- Σ59 (553)[1-10] symmetric tilt grain boundary in CsCl-type IrAl: PBEsol with spin–orbit coupling + Landauer transport (remark: the same calculation in r2SCAN missed its lab check on pure metals' clean boundaries; may not be converged) resistance–area product (RA) 10.3 fΩ m², average electron reflection coefficient 75.9 %, Landauer conductance per unit cross-sectional area 0.07389 ×10¹⁵ S/m²
- a fault with a vector of about [0.44 -0.38 0.5], which began as the Al-rich antiphase boundary on (2 1 0) with displacement vector 1/2[1 -1 1] in CsCl-type RhAl: r2SCAN + Landauer transport (remark: this method missed its lab check on pure metals' clean boundaries; it slid to another displacement vector as it relaxed) resistance–area product (RA) 1.72 fΩ m², average electron reflection coefficient 42.9 %, Landauer conductance per unit cross-sectional area 0.2496 ×10¹⁵ S/m²
- the Σ29 (730)[001] symmetric tilt grain boundary in bcc W: PBEsol + Landauer transport (remark: the same calculation in r2SCAN missed its lab check) resistance–area product (RA) 1.64 fΩ m², average electron reflection coefficient 60.7 %, Landauer conductance per unit cross-sectional area 0.3700 ×10¹⁵ S/m²
- the CsCl-type NiAl(110) / one sheet of 2H-MoS2 / CsCl-type NiAl(110) junction, listed from the bottom up, matched at 9:12:9 surface cells, strained by up to 1.7%, each crystal's close-packed rows turned from the last one's by 14° then 14°, taking the sheet's zigzag rows: r2SCAN + Landauer transport (remark: this method missed its lab check on sharp joins of pure metals; an idealized interface) resistance–area product (RA) 2.75 fΩ m², average electron reflection coefficient 73.9 %, Landauer conductance per unit cross-sectional area 0.2686 ×10¹⁵ S/m²
- the Σ33 (714)[11-2] symmetric tilt grain boundary in fcc Ir: PBEsol + Landauer transport (remark: the same calculation in r2SCAN missed its lab check) resistance–area product (RA) 0.535 fΩ m², average electron reflection coefficient 52.4 %, Landauer conductance per unit cross-sectional area 0.9786 ×10¹⁵ S/m²
- 45.6 O/nm² at the interface of two hcp Ru(0001) crystals, listed from the bottom up, close-packed rows parallel: PBEsol + Landauer transport (remark: the same calculation in r2SCAN missed its lab check on sharp joins of pure metals; an idealized interface; its magnetic state is unsure; a lower structure may exist) resistance–area product (RA) 3.02 fΩ m², average electron reflection coefficient 83.6 %, Landauer conductance per unit cross-sectional area 0.2766 ×10¹⁵ S/m²
- the hcp Ru(0001) / about 15 Å of melt-quenched TiN / hcp Ru(0001) junction, the lowest in energy of 3 small samples, listed from the bottom up, close-packed rows parallel: r2SCAN + Landauer transport (remark: this method missed its lab check on sharp joins of pure metals; a learned potential made the glass) resistance–area product (RA) 7.14 fΩ m², average electron reflection coefficient 92.4 %, Landauer conductance per unit cross-sectional area 0.1293 ×10¹⁵ S/m²
- Ta-terminated rock-salt TaN(111) / CsCl-type NiAl(110) junction, listed from the bottom up, matched at 11:8 surface cells, strained by up to 1.8%, each crystal's close-packed rows turned from the last one's by 8°: PBEsol + Landauer transport (remark: the same calculation in r2SCAN missed its lab check on sharp joins of pure metals; an idealized interface) resistance–area product (RA) 1.54 fΩ m², mean probability of reflection for electrons arriving from the underlying TaN 74.2 %, average electron reflection probability on incidence from the upper NiAl 58.3 %, Landauer conductance per unit cross-sectional area 0.4315 ×10¹⁵ S/m²
- contact between two (110) faces of MoSi2 in the C11b structure separated by 7.1 sulfur atoms per square nanometre, listed from the bottom up, close-packed rows parallel: r2SCAN + Landauer transport (remark: this method missed its lab check on sharp joins of pure metals; an idealized interface; sensitive to the cell, as the crystal has few channels) resistance–area product (RA) 9.61 fΩ m², average electron reflection coefficient 51.9 %, Landauer conductance per unit cross-sectional area 0.05399 ×10¹⁵ S/m²
- Σ3 asymmetric tilt grain boundary in face-centred cubic copper that joins an (11 11 -7) plane to an (-1 -1 17) plane about the [1-10] tilt axis: r2SCAN + Landauer transport (remark: this method missed its lab check) resistance–area product (RA) 0.120 fΩ m², electron reflection coefficient R (mean), (11 11 -7) side incidence 12.4 %, electron reflection coefficient R (mean), (-1 -1 17) side incidence 11.2 %, Landauer conductance per unit cross-sectional area 0.9879 ×10¹⁵ S/m²
- bcc W(110) / 4 atomic planes of Mo2N (fcc metal with ordered N in half of its octahedral holes)(001) / bcc W(110) junction, listed from the bottom up, matched at 8:3:8 surface cells, strained by up to 2.7%, each crystal's close-packed rows turned from the last one's by 8° then 8°: LAK + Landauer transport (remark: the same calculation in r2SCAN missed its lab check on sharp joins of pure metals; an idealized interface; a layer is distorted or partly rebuilt) resistance–area product (RA) 2.98 fΩ m², average electron reflection coefficient 68.3 %, Landauer conductance per unit cross-sectional area 0.2291 ×10¹⁵ S/m²
- molybdenum/tungsten/molybdenum junction (all body-centered cubic, (110) interfaces, 4 atomic layers of tungsten), listed from the bottom up, strained by up to 0.4%, close-packed rows parallel: LAK + Landauer transport (remark: the same calculation in r2SCAN missed its lab check on sharp joins of pure metals; an idealized interface) resistance–area product (RA) 0.491 fΩ m², average electron reflection coefficient 35.0 %, Landauer conductance per unit cross-sectional area 0.7141 ×10¹⁵ S/m²
- bcc W(110)/Ta-terminated NaCl-type TaN(111) (7 atomic layers)/bcc W(110) stack, listed from the bottom up, matched at 6:5:6 surface cells, strained by up to 1.3%, each crystal's close-packed rows turned from the last one's by 19° then 19°: LAK + Landauer transport (remark: the same calculation in r2SCAN missed its lab check on sharp joins of pure metals; an idealized interface) resistance–area product (RA) 3.22 fΩ m², average electron reflection coefficient 69.9 %, Landauer conductance per unit cross-sectional area 0.2173 ×10¹⁵ S/m²
- Σ43 (335)[1-10] symmetric tilt grain boundary in fluorite NiSi2: r2SCAN + Landauer transport (remark: this method missed its lab check on pure metals' clean boundaries) resistance–area product (RA) 3.60 fΩ m², average electron reflection coefficient 67.0 %, Landauer conductance per unit cross-sectional area 0.1859 ×10¹⁵ S/m²
- Σ11 (995)/(-3 -3 13)[1-10] asymmetric tilt grain boundary in fcc Al: PBEsol + Landauer transport (remark: the same calculation in r2SCAN missed its lab check; a lower structure may exist) resistance–area product (RA) 0.354 fΩ m², electron reflection coefficient R (mean), (995) side incidence 33.2 %, electron reflection coefficient R (mean), (-3 -3 13) side incidence 35.9 %, Landauer conductance per unit cross-sectional area 0.9772 ×10¹⁵ S/m²
- complex stacking fault on (1 1 1) with displacement vector 1/6[1 1 -2] in L12 Al3Li: LAK + Landauer transport (remark: the same calculation in r2SCAN missed its lab check on pure metals' clean boundaries) resistance–area product (RA) 0.341 fΩ m², average electron reflection coefficient 23.1 %, Landauer conductance per unit cross-sectional area 0.6767 ×10¹⁵ S/m²
- rock-salt TiC(001) barrier layer of 4 atomic planes between fcc Rh(111) leads, listed from the bottom up, matched at 15:10:15 surface cells, strained by up to 1.4%, each crystal's close-packed rows turned from the last one's by 4° then 4°, the two leads twinned: r2SCAN + Landauer transport (remark: this method missed its lab check on sharp joins of pure metals; an idealized interface; it has moments that may be an artifact) resistance–area product (RA) 3.21 fΩ m², average electron reflection coefficient 87.7 %, Landauer conductance per unit cross-sectional area 0.2734 ×10¹⁵ S/m²
- hcp Ru(0001) / 1 atomic plane of hcp Ti(0001) / hcp Ru(0001) junction, listed from the bottom up, matched at 16:13:16 surface cells, strained by up to 1.5%, each crystal's close-packed rows turned from the last one's by 14° then 14°: PBEsol + Landauer transport (remark: the same calculation in r2SCAN missed its lab check on sharp joins of pure metals; an idealized interface) resistance–area product (RA) 0.838 fΩ m², average electron reflection coefficient 58.4 %, Landauer conductance per unit cross-sectional area 0.6972 ×10¹⁵ S/m²
- C54 TiSi2(001) / CsCl-type IrAl(110) junction, listed from the bottom up, matched at 5:8 surface cells, strained by up to 1.2%, each crystal's close-packed rows turned from the last one's by 23°, with a the shortest axis and c the longest: LAK + Landauer transport (remark: the same calculation in r2SCAN missed its lab check on sharp joins of pure metals; an idealized interface) resistance–area product (RA) 7.34 fΩ m², mean probability of reflection for electrons arriving from the underlying TiSi2 81.2 %, average electron reflection probability on incidence from the upper IrAl 64.7 %, Landauer conductance per unit cross-sectional area 0.09941 ×10¹⁵ S/m²
- the Σ3 (774)/(558)[1-10] asymmetric tilt grain boundary in bcc Mo: LAK + Landauer transport (remark: the same calculation in r2SCAN missed its lab check) resistance–area product (RA) 0.873 fΩ m², average electron reflection coefficient 50.2 %, Landauer conductance per unit cross-sectional area 0.5751 ×10¹⁵ S/m²
- the Σ51 (117)[1-10] symmetric tilt grain boundary in CsCl-type NiAl: LAK + Landauer transport (remark: the same calculation in r2SCAN missed its lab check on pure metals' clean boundaries) resistance–area product (RA) 0.524 fΩ m², average electron reflection coefficient 34.0 %, Landauer conductance per unit cross-sectional area 0.6489 ×10¹⁵ S/m²
- Rh (fcc) GB Σ9 (771)/(-5-57) (asymmetric tilt about [1-10]): LAK + Landauer transport (remark: the same calculation in r2SCAN missed its lab check) resistance–area product (RA) 0.403 fΩ m², electron reflection coefficient R (mean), (771) side incidence 49.0 %, electron reflection coefficient R (mean), (-5-57) side incidence 47.2 %, Landauer conductance per unit cross-sectional area 1.194 ×10¹⁵ S/m²
- the bcc Mo(110) / Ti-terminated C49 TiSi2(010) junction, listed from the bottom up, matched at 9:5 surface cells, strained by up to 1.5%, close-packed rows parallel: r2SCAN + Landauer transport (remark: this method missed its lab check on sharp joins of pure metals; an idealized interface; may not be converged) resistance–area product (RA) 7.82 fΩ m², average reflection probability R for electrons incident from the lower Mo side 91.8 %, average electron reflection probability on incidence from the upper TiSi2 56.8 %, Landauer conductance per unit cross-sectional area 0.09499 ×10¹⁵ S/m²
- Ru(0001)/HfSi(010) junction between hcp Ru and FeB-type HfSi, listed from the bottom up, matched at 12:2 surface cells, strained by up to 1.7%, each crystal's close-packed rows turned from the last one's by 1°: PBEsol + Landauer transport (remark: the same calculation in r2SCAN missed its lab check on sharp joins of pure metals; an idealized interface; may not be converged) resistance–area product (RA) 5.16 fΩ m², average reflection probability R for electrons incident from the lower Ru side 92.2 %, average electron reflection probability on incidence from the upper HfSi 45.1 %, Landauer conductance per unit cross-sectional area 0.1330 ×10¹⁵ S/m²
- bcc Mo(001) / Si-terminated C11b MoSi2(001) junction, listed from the bottom up, strained by up to 0.8%, close-packed rows parallel: LAK + Landauer transport (remark: the same calculation in r2SCAN missed its lab check on sharp joins of pure metals; an idealized interface; may not be converged; sensitive to the cell, as the crystal has few channels) resistance–area product (RA) 12.5 fΩ m², average reflection probability R for electrons incident from the lower Mo side 95.2 %, average electron reflection probability on incidence from the upper MoSi2 47.4 %, Landauer conductance per unit cross-sectional area 0.05696 ×10¹⁵ S/m²
- hcp Ru(0001) / C11b Re2Al(103) junction, listed from the bottom up, matched at 18:6 surface cells, strained by up to 2.8%, close-packed rows parallel: LAK + Landauer transport (remark: the same calculation in r2SCAN missed its lab check on sharp joins of pure metals; an idealized interface; a lower structure may exist) resistance–area product (RA) 1.62 fΩ m², average reflection probability R for electrons incident from the lower Ru side 78.4 %, average electron reflection probability on incidence from the upper Re2Al 39.3 %, Landauer conductance per unit cross-sectional area 0.3633 ×10¹⁵ S/m²
- the bcc W(110) / about 10 Å of melt-quenched TiN / bcc W(110) junction, the lowest in energy of 3 small samples, listed from the bottom up, close-packed rows parallel: LAK + Landauer transport (remark: the same calculation in r2SCAN missed its lab check on sharp joins of pure metals; a learned potential made the glass; the film is partly ordered) resistance–area product (RA) 4.33 fΩ m², average electron reflection coefficient 75.2 %, Landauer conductance per unit cross-sectional area 0.1736 ×10¹⁵ S/m²
- hcp Ru(0001) / P-3m1 Pt2Al3(11-20) junction, listed from the bottom up, matched at 12:2 surface cells, strained by up to 2.1%, close-packed rows parallel: r2SCAN + Landauer transport (remark: this method missed its lab check on sharp joins of pure metals; an idealized interface) resistance–area product (RA) 2.44 fΩ m², average reflection probability R for electrons incident from the lower Ru side 84.2 %, average electron reflection probability on incidence from the upper Pt2Al3 45.1 %, Landauer conductance per unit cross-sectional area 0.2652 ×10¹⁵ S/m²
- hcp Ru(0001) / B20 RhSi(001) junction, listed from the bottom up, matched at 14:4 surface cells, strained by up to 0.5%, each crystal's close-packed rows turned from the last one's by 9°: r2SCAN + Landauer transport (remark: this method missed its lab check on sharp joins of pure metals; an idealized interface; may not be converged; sensitive to the cell, as the crystal has few channels) resistance–area product (RA) 23.5 fΩ m², average reflection probability R for electrons incident from the lower Ru side 98.0 %, average electron reflection probability on incidence from the upper RhSi 64.1 %, Landauer conductance per unit cross-sectional area 0.03450 ×10¹⁵ S/m²
- [1-100] symmetric tilt grain boundary with boundary plane (11-25) in hcp Os: r2SCAN + Landauer transport (remark: this method missed its lab check; may not be converged) resistance–area product (RA) 0.883 fΩ m², average electron reflection coefficient 56.7 %, Landauer conductance per unit cross-sectional area 0.6421 ×10¹⁵ S/m²
- bcc Mo(110) / Lu-terminated C15 Al2Lu(111) junction, listed from the bottom up, matched at 14:4 surface cells, strained by up to 2.9%, close-packed rows parallel: LAK + Landauer transport (remark: the same calculation in r2SCAN missed its lab check on sharp joins of pure metals; an idealized interface) resistance–area product (RA) 2.28 fΩ m², average reflection probability R for electrons incident from the lower Mo side 74.9 %, average electron reflection probability on incidence from the upper Al2Lu 49.5 %, Landauer conductance per unit cross-sectional area 0.2728 ×10¹⁵ S/m²
- the fcc Cu(111) / 7 atomic planes of hcp Ru(0001) / fcc Cu(111) junction, listed from the bottom up, matched at 13:12:13 surface cells, strained by up to 1.8%, each crystal's close-packed rows turned from the last one's by 16° then 16°, the two leads aligned: LAK + Landauer transport (remark: the same calculation in r2SCAN missed its lab check on sharp joins of pure metals; an idealized interface) resistance–area product (RA) 1.79 fΩ m², average electron reflection coefficient 66.6 %, Landauer conductance per unit cross-sectional area 0.3719 ×10¹⁵ S/m²